Calculations on (SF$_3$)(BF$_4$) in R3 with r2SCAN+rVV10, harmonic yield a lowest zone-center optical phonon frequency from r2SCAN (imaginary modes shown as negative) of 65 cm^-1, a max. phonon frequency at q = 0 (r2SCAN, without NAC) of 1175 cm^-1, an ω$_{min}$ at cell-doubling q-points (r2SCAN, negative if imaginary) of 9 cm^-1, a max. imag. phonon freq. (r2SCAN, listed as negative, 0 if none) of 0 cm^-1, a maximum phonon wavenumber at the r2SCAN level of 1230 cm^-1 and a phonon DOS centroid (r2SCAN) of 425 cm^-1.
With r2SCAN, harmonic, we obtain for Tl$_2$Sb$_2$O(PO$_4$)$_2$ in P$\bar{1}$ (element: Tl) a lowest zone-center optical phonon frequency from r2SCAN (imaginary modes shown as negative) of 24 cm^-1, a max. phonon frequency at q = 0 (r2SCAN, without NAC) of 1106 cm^-1, an ω$_{min}$ at cell-doubling q-points (r2SCAN, negative if imaginary) of 14 cm^-1, a max. imag. phonon freq. (r2SCAN, listed as negative, 0 if none) of 0 cm^-1, a maximum phonon wavenumber at the r2SCAN level of 1130 cm^-1 and a phonon DOS centroid (r2SCAN) of 391 cm^-1.
Calculations on NaZnSb in Pbca with r2SCAN, harmonic yield a lowest zone-center optical phonon frequency from r2SCAN (imaginary modes shown as negative) of 53 cm^-1, a max. phonon frequency at q = 0 (r2SCAN, without NAC) of 217 cm^-1, an ω$_{min}$ at cell-doubling q-points (r2SCAN, negative if imaginary) of 40 cm^-1, a max. imag. phonon freq. (r2SCAN, listed as negative, 0 if none) of 0 cm^-1, a maximum phonon wavenumber at the r2SCAN level of 221 cm^-1 and a phonon DOS centroid (r2SCAN) of 127 cm^-1.
With r2SCAN, harmonic, we obtain for ZnHf2Zr3Ta2O16 in P1 (element: Zn) a lowest zone-center optical phonon frequency from r2SCAN (imaginary modes shown as negative) of 80 cm^-1, a max. phonon frequency at q = 0 (r2SCAN, without NAC) of 814 cm^-1, an ω$_{min}$ at cell-doubling q-points (r2SCAN, negative if imaginary) of 47 cm^-1, a max. imag. phonon freq. (r2SCAN, listed as negative, 0 if none) of 0 cm^-1, a maximum phonon wavenumber at the r2SCAN level of 825 cm^-1 and a phonon DOS centroid (r2SCAN) of 371 cm^-1.